[DFT-LDA] As₂OSe₂ (C2/m): formation enthalpy = -0.4 eV/atom
[r2SCAN meta-GGA] Fr2Na3Cl5 (C2/m): formation enthalpy = -2.1 eV/atom
[SevenNet-0 (machine-learned potential)] ZnY₂GeO₆ (R3): formation enthalpy = -2.6 eV/atom
[mBEEF] Cd4MgSe4Te (Imm2): formation enthalpy = -0.8 eV/atom